Ta4Ni2C3 in P4/mmm | r2SCAN | net magnetic moment 0.03 μB per atom
dolomite CaMg(CO3)2 in R-3 | HSE06 | calculated least direct gap 7.68 eV
YOBr in I4/mmm | HSE06 | calculated least direct gap 5.87 eV
Mn2FeCl6 in P2/m | r2SCAN+U+rVV10 | largest atomic moment 4.47 μB | magnetisation 0.60 T | lead of parallel spins over the best other order -17 meV per magnetic atom
HfRuSb in P-62m | r2SCAN | formation energy -0.50 eV per atom
ordered IrSeBr0.5Cl0.5 in Pmc21 | HSE06 | calculated band gap 2.41 eV
NiMnF6 in R-3 | r2SCAN+U+rVV10 | net magnetic moment 0.62 μB per atom [observed: saturation moment per atom 0.569 μB (LiSbF6 type, 4.2 K, magnetization vs 1/H)]
NaV4O8 in P21/c | r2SCAN+U (remark: the magnetic order is undecided) | largest atomic moment 1.46 μB | magnetisation 0.42 T